HSE gives the monoclinic LaAu3Ge(010) surface (space group Cm) (slab thickness = 9.7 Å) a workfunction of 3.97 eV. DFT-LDA predicts that the orthorhombic Hf2ZrRhAu2Al3(010) surface (space group Amm2) (slab thickness = 17.4 Å) has a workfunction of 3.98 eV. HSE gives the orthorhombic CoSn4(110) surface (space group Ccce) (slab thickness = 10.9 Å) a workfunction of 4.21 eV. HSE12 gives a (110)-oriented film of Zr3Fe2Rh (film thickness ~9 Å, {110}-oriented with respect to the parent cubic axes, Ni in place of the outermost Fe) (remark: doubtful) a workfunction of 3.78 eV.